DFT results

HSE06 on r²SCAN geometries run on amorphous In-Ga oxide (In:Ga = 3:1), In atom (bonded to 6 O; 2.76 Å from the defect) at an O vacancy holding two H (charge 0; as two H on metals; the missing O was bonded to 1 In and 2 Ga; nearest metals Ga at 1.9 Å, Ga at 2.0 Å, In at 2.3 Å, In at 3.2 Å and Ga at 3.2 Å) (remark: such values missed their lab check, which had only other elements; a learned potential made the glass) finished: quadrupole coupling C_Q of ¹¹⁵In = -213 MHz
PBEsol ΔSCF on HSE06 geometries run on GaN capped with SiO2 on its polar surfaces, N atom (bonded to 4 Ga at 1.89 to 2.17 Å; 1.9 Å from the defect's centre; 1.2 Å into the GaN from the interface at the Ga face (0001) of GaN) at a Ga dangling bond (backed by three N) (charge +1; 1.1 Å into the GaN from the interface at the Ga face (0001) of GaN) in a stack (remark: atoms' shifts narrowly missed their lab check; one small model of the interface) finished: core-level N 1s binding-energy shift (relative to the mean line inside the GaN without the defect) = 1.00 eV, initial-state part of the N 1s shift (relative to the mean line inside the GaN without the defect) = 1.18 eV, final-state (screening) part of the N 1s shift (relative to the mean line inside the GaN without the defect) = -0.18 eV
HSE06 on r²SCAN+rVV10 geometries run on wurtzite-type AlN with boron substituted on 12.5% of the cation sites, cell relaxed to zero stress, single Al42B6N48 SQS, lowest-energy polarization inversion path found with no imposed uniformity, 48 f.u. (remark: not checked against measurements) finished: switching barrier = 78.2 meV per formula unit
HSE06 run on gallium monoarsenide, nickel in an interstitial position (Ni_{i}), total spin moment of 1 μB in the +1 charge state and 0 μB in the 0 charge state, with a metastable structure in the 0 charge state finished: transition level above valence band (+1/0) = 0.69 eV, transition level below conduction band (+1/0) = 0.66 eV
HSE06 on r²SCAN geometries run on amorphous In-Zn oxide (In:Zn = 5:1), O atom (bonded to 3 In; 1.72 Å from the defect) at interstitial H (charge +1; as a hydroxyl; nearest metals In at 2.5 Å, In at 2.7 Å, In at 2.8 Å, In at 2.8 Å and In at 2.9 Å) (remark: such values missed their lab check; a learned potential made the glass; the sign means little, as η is near 1) finished: quadrupole coupling C_Q of ¹⁷O = -3.94 MHz
r²SCAN ΔSCF on r²SCAN+rVV10 geometries run on bare Ir(111) surface, C atom (bonded to O and 2 C) of intact adsorbed acetone, coverage 0.98 × 10¹⁴ cm⁻² finished: core-level C 1s binding energy (from the Fermi level, calibrated to one measured line) = 285.96 eV
RPBE//rev-vdW-DF2 run on reaction HCl* → Cl* + H* on Si-terminated tetragonal MoSi2(112) precovered with 4.8 Si per nm², surface cell area 1.24 nm² (remark: not checked against measurements; an adsorbed state may be short-lived) finished: reaction energy (each species adsorbed separately) = -1.62 eV
RPBE//r²SCAN+rVV10 run on initially bare Si(100), with buckled dimers (p(2×2)), after adsorbing 13.5 Cl per nm², reaction HCl(g) → Cl(surface) + 1/2 H2(g), 1.18 nm² cell (remark: r2SCAN+rVV10 missed its lab check on metals; a rebuilt layer, which a real surface needn't reach) finished: mean reaction energy (from zero up to this coverage) = -0.84 eV
LDA run on polar orthorhombic (Pca21) Hf0.5Zr0.5O2 with Ce on 6.25% of the cation sites, (001) film at 0% biaxial strain, one quasi-random Hf15Zr15Ce2O64 cell (remark: not checked against measurements) finished: mean static permittivity (at fixed strain) = 24.1, static permittivity normal to the film (at fixed strain) = 24.9, mean optical permittivity = 5.50, static permittivity along the long axis a (at fixed strain) = 21.1, static permittivity along b (at fixed strain) = 26.1, static permittivity along the polar axis c (at fixed strain) = 24.9
HSE06 ΔSCF on r²SCAN+rVV10 geometries run on bare w-ZnO(10-10), Cl atom (in Cl3Hf; bonded to Hf) of the adsorbed product of the step HfCl4 → HfCl3* + Cl*, coverage 0.75 × 10¹⁴ cm⁻² (remark: its lab check passed, but had no case like this; the product may have lower forms) finished: core-level Cl 2p3/2 binding energy (from the vacuum level of the adsorbate-free surface, calibrated to one measured line) = 204.84 eV
HSE06 run on As dangling bond bonded to three Ga in the HfO2/GaAs(110) interfacial region, 1.2 Å into the GaAs from interface 2, the lower (110) face of GaAs against HfO2, total charge +1, reaction: As-H + H in a bond of the channel → bare As + H2 (remark: one path at one site in one model; the bonds that change differ from those named; the end was held apart, and is no minimum; the H2 is bound to the site; the products have a lower arrangement; a lower spin state wasn't relaxed; not checked against measurements) finished: energy of the final state relative to the neutral dangling bond alone, H2 in the gas and a hole at the valence edge of GaAs = 0.77 eV
ωB97X-D3(BJ) run on gaseous Nb((CH3)3CNH)(N(CH3)2)3(SiH3) finished: dipole moment = 3.28 D